Calculated properties

We ran r²SCAN on a Zn atom (bonded to 5 O at 1.90 to 2.43 Å) in InGaZnO₄ in the amorphous state (melt-quench model no. 3, without defects) (remark: such values missed their lab check; a learned potential made the glass; the sign means little, as η is near 1) and found that its quadrupole coupling C_Q of ⁶⁷Zn is 40.3 MHz and its field-gradient asymmetry η is 0.92.